Calculated properties

Compound; Space group; System; Functional; Remark; Calculated band gap [eV]; experiment
wurtzite copper(I) chloride; P63mc, No. 186; -; PBE+D3; -; 0.63; CuCl (phase not stated): band gap 3.4 eV (4.2 K, direct)
ZnIn2SnO6; P-6m2, No. 187; external pressure of 15 GPa; PBE+D3(BJ); -; 0.00; -
TiPb2S6; P-3m1, No. 164; -; PBE0; doubtful: the step to a band edge, which was taken from another method's bands, may not hold here; 1.27; -
Ta3Nb4N7; I4/mmm, No. 139; I4/mmm site ordering, fraction of unlike pairs = 38%; WC; -; 0.00; -
Ti2TaCo3; P4/mmm, No. 123; -; LDA; -; 0.00; -
PbNbO3; Pm-3m, No. 221; lattice parameters set to BaNbO3 values; LDA; -; 0.00; -
LaCuGe; P63/mmc; on the lattice of LaCuSn; PBEsol; -; 0.00; -
ordered Hf0.25Ti0.75; Imm2, No. 44; under uniaxial strain of -2.4% in the [100] direction; PBE; -; 0.00; -
ZrTiS4; P-4m2; -; r²SCAN+rVV10; -; 0.48; -
rock-salt silver chloride; Fm-3m, No. 225; -; GW (G0W0@PBE); -; 2.37; band gap 3.2 eV (298 K)
Al3PAs2; P3m1, No. 156; -; GW (G0W0@PBEsol); -; 1.96; -
ordered ZrS1.5Se0.5; P3m1, No. 156; -; LDA+SOC; -; 0.00; -